Computed values

DFT-r2SCAN gives the sulfur vacancy (V_S) in zinc-blende ZnS [F-43m, No. 216] (charge state -2) (remark: the vacancy's electrons may be shared out unevenly) a mean Bader charge on 4 Zn atoms at 1.9 Å from the defect centre of 0.52 e, a mean Bader charge on 4 S atoms at 3.6 Å from the defect centre of -0.94 e and a mean Bader charge on 8 S atoms at 3.9 Å from the defect centre of -0.95 e. r²SCAN on r²SCAN+rVV10 geometries gives a surface Zn atom (bonded to 3 O, and to Si of the adsorbate; 0.3 Å above the adsorbate-free surface's top heavy atom) beside the adsorbed product of the step Si2Cl6 → SiCl3* + SiCl3* (SiCl3 = trichlorosilyl) on bare wurtzite ZnO(10-10) surface (surface coverage 0.75 nm⁻²) (remark: the product may have lower forms) a Bader charge on Zn in the ground state of 0.98 e and a final-state partial charge on Zn from Bader analysis, including the charge of the core hole of 1.44 e.